First-principles data

When NiFe3Sn2(PO4)6 [R3, #146] is calculated with r2SCAN+U shifted to the HSE06 gap, the calculated E_onset − Eg is 0.03 eV, the E_onset (direct absorption, α = 10/μm) is 1.12 eV, the direct contribution to the absorption coefficient at 589 nm is 0.00 per μm and the theoretical maximum power conversion efficiency of a 0.5 μm thick solar cell from direct absorption is 5.3 %.